N on O's site in amorphous In2O3, at an O site originally bonded to In at 2.04 Å, In at 2.05 Å, In at 2.10 Å, Fermi level at the conduction band minimum, against ½N2 and ½O2
functional: DD-PBE0
remark: a learned potential made the glass; not checked against measurements, and a related check on crystals missed; one site in one model; may include the glass's own relaxation
formation energy (charge +1): 4.61 eV
formation energy (charge -1): 3.91 eV

amorphous InGaZnO₄ quenched at 270 K/ps, O atom (bonded to 2 In and 2 Ga; 3.92 Å from the defect) at an O vacancy (charge 0; the missing O was bonded to 1 In, 2 Ga and 1 Zn; nearest metals In at 1.2 Å, Ga at 1.7 Å, Ga at 2.3 Å, Zn at 2.6 Å and In at 3.6 Å)
functional: HSE06 on r²SCAN geometries
remark: such values missed their lab check; a learned potential made the glass
quadrupole coupling C_Q of ¹⁷O: -1.81 MHz